{"compound": "Fe2 Ge3 La2 Si1", "space_group": "Pm", "method": "r2SCAN+rVV10", "remark": "doubtful: it includes the strain energy of another functional's geometry", "E_mix (ref. LaFeSi2 and LaFeGe2, both P21/m) [meV/atom]": -29.83}